DFT results

Within r2SCAN+rVV10, Al/Cl co-substituted polar orthorhombic ZrO₂, Al at 6.25% of the cation sublattice and Cl at 3.12% of the anion sublattice (σ = 0, single SQS configuration, Zr₃₀Al₂O₆₂Cl₂) is found to have an effective coordination of Cl atoms of 2.7 and a mean bond length at Cl sites of 2.411 Å.